monoclinic O₂Zr (P2₁/c, No. 14), N_O, charge -1, on the O site with 4 Zr at 2.15 to 2.27 Å by r2SCAN meta-GGA => ⟨q_Bader⟩ over 2 Zr atoms at 2.1 Å from the defect centre 2.60 e, ⟨q_Bader⟩ over 2 Zr atoms at 2.2 Å from the defect centre 2.62 e, Q_O (Bader, single atom at r = 2.6 Å from the defect centre) -1.30 e, ⟨q_Bader⟩ over 3 O atoms at 2.7 Å from the defect centre -1.36 e, Q_O (Bader, single atom at r = 2.8 Å from the defect centre) -1.36 e, ⟨q_Bader⟩ over 3 O atoms at 3.0 Å from the defect centre -1.30 e
SiO₂ (amorphous, Si-CH₃ coverage 4.1 nm⁻²), Zr atom (bonded to 4 Cl, and to 2 O of the surface) of intact adsorbed ZrCl4, coverage 0.69 per nm² by r²SCAN on r²SCAN+rVV10 geometries (remark: one small patch, and a learned potential made the glass; at best metastable, as a reacted form is lower) => ground-state partial charge on Zr from Bader analysis 2.42 e, Bader atomic charge q(Zr) in the core-hole final state, hole charge counted 2.37 e, number of electrons gained by the adsorbate on core-hole formation from Bader analysis, which overestimates the charge transfer 0.15
monoclinic ordered Hf₀.₅Zr₀.₅O₂ (Pc, No. 7), Ge_Hf, polar orthorhombic phase, Hf and Zr in alternate (001) planes, charge 0 by r2SCAN meta-GGA => ⟨q_Bader⟩ over 2 Zr atoms at 3.4 Å from the defect centre 2.68 e, Q_Hf (Bader, single atom at r = 3.5 Å from the defect centre) 2.65 e, Q_Zr (Bader, single atom at r = 3.6 Å from the defect centre) 2.68 e, Q_O (Bader, single atom at r = 3.6 Å from the defect centre) -1.31 e, Q_Hf (Bader, single atom at r = 3.6 Å from the defect centre) 2.67 e, Q_Hf (Bader, single atom at r = 3.7 Å from the defect centre) 2.66 e
h-BN monolayer, free-standing, with a 21.8° tilt grain boundary of 5- and 7-membered rings with like-atom B-B bonds, and one Zr atom, where it lands from above by r²SCAN+rVV10 => QTAIM charge of Zr 0.61 e, local magnetic moment on the Zr atom from Hirshfeld partitioning 2.86 μB, total spin moment M_tot 4 μB, minimum Zr–N distance 2.45 Å, minimum Zr–B distance 2.52 Å
one Zr atom on free-standing monolayer 1H-WS2 with two S vacancies, one in each face and as close as they can be, where it lands by r²SCAN+rVV10 => QTAIM charge of Zr 1.30 e, local magnetic moment on the Zr atom from Hirshfeld partitioning 0.00 μB, total spin moment M_tot 0 μB, minimum Zr–W distance 2.70 Å
substitutional Zr on the Ta site in amorphous Ru₅₀Ta₅₀, mean over sites by r2SCAN meta-GGA (remark: a learned potential made the glass) => QTAIM charge of Zr 1.43 e, Bader atomic volume of Zr 13.2 Å^3, magnetic moment per Zr atom 0.0 μB, shortest interatomic distance from Zr 2.67 Å
one Zr atom on free-standing graphene with a divacancy, where it lands by r²SCAN+rVV10 => QTAIM charge of Zr 1.94 e, local magnetic moment on the Zr atom from Hirshfeld partitioning 0.00 μB, total spin moment M_tot 0 μB, minimum Zr–C distance 2.16 Å
cubic Cu (Fm3̄m, No. 225), zirconium on the copper sublattice at the γus configuration for (110) slip by 1/2[11̄0] by r2SCAN meta-GGA => Bader charge on Zr at the site closest to the fault plane 1.58 e, shortest interatomic distance from Zr at the site adjacent to the fault plane (closest site) 2.495 Å, net atomic charge of Zr from Bader analysis, far from the fault 1.51 e, nearest-neighbor distance of Zr far from the fault 2.619 Å, relaxation volume Ω_rel in the bulk-like region distant from the fault 11.7 Å^3
cubic GaP (F4̄3m, No. 216), Zr substituting for Ga at the (111) coherent twin boundary, a rotation twin, charge +1 by r²SCAN (VASP) => Bader charge on Zr at the site closest to the fault plane 1.8 e, closest zirconium–phosphorus contact at the position nearest the plane of the fault 2.501 Å, off-center displacement of Zr at the site closest to the fault plane 0.02 Å, net atomic charge of Zr from Bader analysis, far from the fault 1.8 e, shortest Zr–P bond length far from the fault 2.510 Å, off-center displacement of Zr far from the fault 0.01 Å
gaseous tetramethoxozirconium (Zr(OMe)4), Zr atom (bonded to 4 O), isolated molecule by r²SCAN on r²SCAN+rVV10 geometries => ground-state partial charge on Zr from Bader analysis 2.60 e, Bader atomic charge q(Zr) in the core-hole final state, hole charge counted 2.66 e
InN (P63mc), Zr on In's site at the I2 stacking fault on (0001), charge +1 by r2SCAN meta-GGA => Bader charge on Zr at the site closest to the fault plane 2.30 e, shortest interatomic distance from Zr at the site adjacent to the fault plane (closest site) 2.089 Å, net atomic charge of Zr from Bader analysis, far from the fault 2.31 e, nearest-neighbor distance of Zr far from the fault 2.083 Å
TiN(001)/a-ZrO₂/TiN(001) stack with 5.2 extra O atoms per nm², Zr atom (bonded to 7 O at 2.06 to 2.34 Å and 1 N at 2.64 Å; 2.5 Å into the amorphous ZrO2 from the electrode's outer plane) in a stack by r2SCAN meta-GGA (remark: one small model of the interface) => Bader partial charge q of zirconium (ground state) 2.62 e, number of screening electrons drawn onto the core-hole atom in states within roughly 1 eV of the Fermi energy 0.22
zircon (O₄SiZr), Hᵢ, charge -1 by r2SCAN meta-GGA => ⟨q_Bader⟩ over 2 Zr atoms at 4.1 Å from the defect centre 2.74 e
one Zr atom on free-standing monolayer 1H-MoS2 with one S vacancy in the upper face, where it lands from below by r²SCAN+rVV10 => QTAIM charge of Zr 1.40 e, local magnetic moment on the Zr atom from Hirshfeld partitioning 1.56 μB, total spin moment M_tot 4 μB, minimum Zr–S distance 2.47 Å, minimum Zr–Mo distance 3.11 Å
cubic Al₃Sc (Pm3̄m, No. 221), Zr substituting for Sc at the (111) antiphase boundary, with a shift of 1/2[1-10] by r2SCAN meta-GGA => Bader charge on Zr at the site closest to the fault plane 0.80 e, shortest interatomic distance from Zr at the site adjacent to the fault plane (closest site) 2.803 Å, net atomic charge of Zr from Bader analysis, far from the fault 0.85 e, nearest-neighbor distance of Zr far from the fault 2.899 Å, relaxation volume Ω_rel in the bulk-like region distant from the fault -0.3 Å^3
cubic AsGa (F4̄3m, No. 216), Zr substituting for Ga at the (111) coherent twin boundary, a rotation twin, charge +1 by r²SCAN (VASP) => Bader charge on Zr at the site closest to the fault plane 1.7 e, closest zirconium–arsenic contact at the position nearest the plane of the fault 2.584 Å, off-center displacement of Zr at the site closest to the fault plane 0.02 Å, net atomic charge of Zr from Bader analysis, far from the fault 1.7 e, shortest Zr–As bond length far from the fault 2.593 Å, off-center displacement of Zr far from the fault 0.01 Å